Simulation summary

Experimentally, ZnSe (F-43m) has a band gap of 2.7 eV (bulk). HSEsol predicts that zinc-blende ZnSe (space group F-43m) has a calculated energy band gap of 2.12 eV.

PBEsol predicts that a CrSi2-type TaGe2(0001) slab (17.9 Å thick film) has an average DOS within approximately ±0.2 eV of the Fermi level of 0.576 states/eV per atom.

PBE gives a (001) film of CaSi (about 8 Å thick, with Sr for the outermost Ca) a WF of 2.81 eV.

In experiments on Al2O3 (phase not stated), the mean surface energy is 0.905 J/m² (polycrystal). MACE-MPA-0 (machine-learned potential) gives a theta-Al2O3(100) slab (5.7 Å thick film) a surface energy σ of 0.58 J m-2.